Simulation summary

Compound; System; Functional; Remark; ZPE-uncorrected reaction energy (electronic energies only) [eV]; Reaction Gibbs energy at 200 °C with all gaseous species at partial pressures of 1 bar [eV]; Reaction Gibbs energy at 300 °C with all gaseous species at partial pressures of 1 bar [eV]; Reaction Gibbs energy at 400 °C with all gaseous species at partial pressures of 1 bar [eV]
overall reaction Mo(N(CH3)2)4(g) + 4 Si2Cl6(g) → MoSi2(s) + 6 SiCl4(g) + 4 CH3NCH2(g) + 2 H2(g); -; r2SCAN+rVV10//rev-vdW-DF2; this method missed its lab check, putting depositions too far uphill; 1.62; -3.59; -4.50; -5.40
reaction W(CO)6(g) + 2 (CH3)3CNH2(g) → W(s) + 11/4 CH3C(CH2)CH3(g) + 3 CO2(g) + N2(g); -; RPBE//rev-vdW-DF2; this method missed its lab check, putting depositions too far uphill; -0.78; -3.39; -3.88; -4.37
reaction 3 Al(CH3CH(CH2)CH3)3(g) + Cu(acac)2(g) → CuAl(s) + 2 Al(CH3CH(CH2)CH3)2(acac)(g) + 5 CH3C(CH2)CH3(g) + 5/2 H2(g); acac: acetylacetonate; RPBE//rev-vdW-DF2; this method missed its lab check, putting depositions too far uphill; -2.57; -6.88; -7.64; -8.41
reaction Pt(CH3)3Cp(g) → Pt(s) + 4 C2H2(g) + 3 H2(g); -; r2SCAN+rVV10//rev-vdW-DF2; this method missed its lab check, putting depositions too far uphill; 9.37; 4.48; 3.65; 2.80
reaction Co(CH2CHCH2)(CO)3(g) + 6 H2O(g) → Co(s) + 3 CO2(g) + 3 CO(g) + 17/2 H2(g); -; RPBE//rev-vdW-DF2; this method missed its lab check, putting depositions too far uphill; 4.59; -1.21; -2.08; -2.96
reaction 2 Ru(Me-amd)2(CO)2(g) + 3 SiH3N(CH3)2(g) → Ru2Si3(s) + 4 CH3NCCH2(g) + 3 CH3NCH2(g) + 4 HCN(g) + 4 CO(g) + 12 H2(g); Me-amd: N,N'-dimethylacetamidinate; optB88-vdW//rev-vdW-DF2; this method missed its lab check, putting depositions too far uphill; 18.96; 1.54; -1.48; -4.52
reaction 2 NiCp(NO)(g) + 5/2 [AlH(CH3)2]2(g) → Ni2Al3(s) + 2 AlCp(g) + 2 CO(g) + 3/2 H2(g) + N2(g) + 8 CH4(g); -; optB88-vdW//rev-vdW-DF2; this method missed its lab check, putting depositions too far uphill; -5.63; -11.30; -12.44; -13.55
the reaction 1/3 [CuCl]3(g) + 1/2 SiH4(g) → Cu(s) + 1/2 SiCl2(g) + H2(g); -; RPBE//rev-vdW-DF2; this method missed its lab check, putting depositions too far uphill; -0.05; -0.45; -0.52; -0.60
gas-to-solid reaction forming one TiSi2(s) from TiI4(g) and 10 SiH2I2(g), with 8 SiHI3(g) and 6 H2(g) as by-products; -; r2SCAN+rVV10//rev-vdW-DF2; this method missed its lab check, putting depositions too far uphill; -0.04; -1.22; -1.43; -1.66
the reaction Rh(EtCp)(CO)2(g) + 2 CH3OH(g) → Rh(s) + EtCpH(g) + 1/20 cyclo[C(CHCH3)CHCHCHCH](g) + 2 CO2(g) + 33/20 CH4(g); EtCpH: 1-ethylcyclopentadiene; optB88-vdW//rev-vdW-DF2; this method missed its lab check, putting depositions too far uphill; -2.11; -3.07; -3.24; -3.41
reaction CoCp(CO)2(g) + 2 SiH3CH3(g) → CoSi2(s) + CpH(g) + 2 CO(g) + 3/2 H2(g) + 2 CH4(g); -; rev-vdW-DF2; this method missed its lab check, putting depositions too far uphill; -0.53; -2.51; -2.91; -3.31
the reaction Ni(acac)2(g) + SiH4(g) → NiSi(s) + 2 Hacac(g) + H2(g); Hacac: acetylacetone (enol), acac: acetylacetonate; optB88-vdW//rev-vdW-DF2; this method missed its lab check, putting depositions too far uphill; -1.37; -2.05; -2.19; -2.34
reaction Ti(N(CH3)2)4(g) + SiH4(g) → TiSi(s) + 4 CH3NCH2(g) + 4 H2(g); -; r2SCAN+rVV10//rev-vdW-DF2; this method missed its lab check, putting depositions too far uphill; 5.45; 0.90; 0.10; -0.70
reaction Cu(dmap)2(g) + [AlI3]2(g) + 3 H2(g) → CuAl2(s) + Hdmap(g) + CH3N(CH3)CH2C(CH3)O(g) + 6 HI(g); Hdmap: 1-dimethylamino-2-propanol, dmap: 1-dimethylamino-2-propoxide; rev-vdW-DF2; this method missed its lab check, putting depositions too far uphill; 5.34; 2.57; 2.04; 1.53
reaction 7 [Al(CH3)2Cl]2(g) + ZrF4(g) → ZrAl3(s) + 7 Al(CH3)Cl2(g) + 4 AlF(g) + 21 CH3(g); -; optB88-vdW//rev-vdW-DF2; this method missed its lab check, putting depositions too far uphill; 52.60; 33.16; 29.63; 26.14
reaction [RhCl(CO)2]2(g) → 2 Rh(s) + 2 C(s) + 2 CO2(g) + Cl2(g); -; r2SCAN+rVV10//rev-vdW-DF2; this method missed its lab check, putting depositions too far uphill; 0.23; -0.64; -0.81; -0.98
reaction 21/5 CuAl(s) + [CuI]3(g) → 4/5 Cu9Al4(s) + AlI3(s); -; r2SCAN+rVV10//rev-vdW-DF2; this method missed its lab check, putting depositions too far uphill; -4.36; -3.38; -3.19; -3.01
the reaction 11/3 Ni2Al3(s) + Ni(tmeda)Cl2(g) → 2/3 AlCl3(s) + 25/3 NiAl(s) + 2 AlN(s) + 2 C(s) + 4 CH4(g); tmeda: tetramethylethylenediamine; r2SCAN+rVV10//rev-vdW-DF2; this method missed its lab check, putting depositions too far uphill; -10.10; -12.49; -12.90; -13.30
reaction RuCp2(g) → Ru(s) + 5 C2H2(g); -; RPBE//rev-vdW-DF2; this method missed its lab check, putting depositions too far uphill; 9.71; 5.88; 5.17; 4.46
reaction 1/3 ScSi(s) + SiH3Cl(g) → 1/3 ScCl3(s) + 4/3 Si(s) + 3/2 H2(g); -; r2SCAN+rVV10//rev-vdW-DF2; not checked against measurements; -1.18; -1.29; -1.30; -1.32
reaction Ni(dmap)2(g) → Ni(s) + 3 C(s) + CO2(g) + N2(g) + 6 CH4(g); dmap: 1-dimethylamino-2-propoxide; RPBE//rev-vdW-DF2; this method missed its lab check, putting depositions too far uphill; -5.11; -10.76; -11.80; -12.83
the reaction 1/2 Al(CH3)3(g) + NiCl2(g) → Ni(s) + 1/2 Al(CH3)Cl2(g) + CH3Cl(g); -; RPBE//rev-vdW-DF2; this method missed its lab check, putting depositions too far uphill; -1.79; -1.53; -1.48; -1.43
the reaction Ni(dmap)2(g) + 5/3 Al(CH3)3(g) → NiAl(s) + 2/3 AlH2(dmap)(g) + 4/3 CH3N(CH3)CH2C(CH3)O(g) + 5 CH3(g); dmap: 1-dimethylamino-2-propoxide; optB88-vdW//rev-vdW-DF2; this method missed its lab check, putting depositions too far uphill; 7.58; 3.68; 3.00; 2.33
reaction Ir(CH2CHCH2)(CO)3(g) + 1/2 O3(g) → Ir(s) + CH2CCH2(g) + 3 CO(g) + 1/2 O2(g) + 1/2 H2O(g); -; r2SCAN+rVV10//rev-vdW-DF2; this method missed its lab check, putting depositions too far uphill; 1.37; -1.28; -1.79; -2.28
reaction 5 TiCpCl3(g) + 31/4 Si3H8(g) → Ti5Si3(s) + 5 cyclo[CH(SiH3)CHCHCHCH](g) + 15/2 SiCl2(g) + 8 H2(g) + 31/4 SiH4(g); -; RPBE//rev-vdW-DF2; this method missed its lab check, putting depositions too far uphill; 14.67; 4.98; 3.19; 1.43
the reaction Co(iPr-dad)2(g) + SiH3N(CH3)2(g) → CoSi(s) + iPr-dad(g) + CH3CH(CH3)NCCHNC(CH3)CH3(g) + CH3NCH2(g) + 3 H2(g); iPr-dad: 1,4-diisopropyl-1,4-diazabutadiene; r2SCAN+rVV10//rev-vdW-DF2; this method missed its lab check, putting depositions too far uphill; 3.07; -0.28; -0.86; -1.45
reaction Hf(N(CH3)2)3Cp(g) + 13/2 SiH2I2(g) → HfSi(s) + SiI4(g) + 4 C2H4(g) + 9/2 SiI2(g) + 3 HCN(g) + 17/2 H2(g); -; r2SCAN+rVV10//rev-vdW-DF2; this method missed its lab check, putting depositions too far uphill; 16.10; 5.87; 4.01; 2.14
the reaction 5 MoCl5(g) + 34/3 SiH3CH3(g) → Mo5Si3(s) + 25/3 SiCl3CH3(g) + 31/2 H2(g) + 3 CH4(g); -; optB88-vdW//rev-vdW-DF2; this method missed its lab check, putting depositions too far uphill; -21.10; -25.68; -26.55; -27.45
reaction Sc(acac)3(g) + 11/2 Si2Cl6(g) + 1/2 H2(g) → ScSi(s) + 10 SiCl2(g) + 9/2 C2H2(g) + 6 CO(g) + 13 HCl(g); acac: acetylacetonate; RPBE//rev-vdW-DF2; this method missed its lab check, putting depositions too far uphill; 43.30; 20.70; 16.57; 12.46
reaction MoO2(acac)2(g) + Al(CH3)3(g) → Mo(s) + Al(acac)(CH3)2(g) + 1/2 CH3C(O)CHCCH2(g) + 7/2 HCHO(g); acac: acetylacetonate; optB88-vdW//rev-vdW-DF2; this method missed its lab check, putting depositions too far uphill; 4.35; 1.82; 1.36; 0.90
reaction Sc(Me-amd)Cp2(g) + Al(N(CH3)2)3(g) → ScAl(s) + 15/2 C2H2(g) + 5 HCN(g) + 17/2 H2(g); Me-amd: N,N'-dimethylacetamidinate; RPBE//rev-vdW-DF2; this method missed its lab check, putting depositions too far uphill; 27.62; 11.44; 8.66; 5.85
reaction HfCpCl3(g) → 1/4 HfC(s) + 7/2 C(s) + 3/4 HfCl4(g) + 5/4 CH4(g); -; r2SCAN+rVV10//rev-vdW-DF2; this method missed its lab check, putting depositions too far uphill; -1.40; -1.96; -2.06; -2.15